Simulation summary

r²SCAN predicts that tetragonal Mg3Pd12Sn (P4/mmm) has an average Bader volume per Mg atom of 5.4 Å^3, an average Bader volume per Pd atom of 17.9 Å^3 and an average Bader volume per Sn atom of 15.2 Å^3. r2SCAN+rVV10 gives Sn6TeSe2S3 (C2/m) an occupation n_5s per Sn atom of 1.8, a centroid of the occupied Sn 5s PDOS (EF = 0) of -6.36 eV, an occupation n_5p per Sn atom of 1.8, an occupation n_5s per Te atom of 1.8, a centroid of the occupied Te 5s PDOS (EF = 0) of -11.75 eV and an occupation n_5p per Te atom of 4.3. r2SCAN+U predicts that monoclinic Sr3LaCo2O8 (Cm) has a slope of Eg versus pressure of -0.9 meV/GPa, a calculated V(dE_g/dV) of 0.12 eV, a calculated V(∂Eg^dir/∂V) of 0.15 eV, a logarithmic derivative of the magnetic moment with respect to volume of 0.30 and a bulk modulus of 140 GPa. r²SCAN predicts that TbRhIn (P-62m) has an intraband plasma frequency of 3.41 eV, a Fermi-surface rms average of vF of 4.02 ×10⁵ m/s, a ρ0 × λ of 18.3 ×10⁻¹⁶ Ω m², a minimum plasma energy ħω_p of 2.90 eV, a maximum Drude plasma frequency of 4.26 eV and a ρ × λ (best axis) of 11.7 ×10⁻¹⁶ Ω m².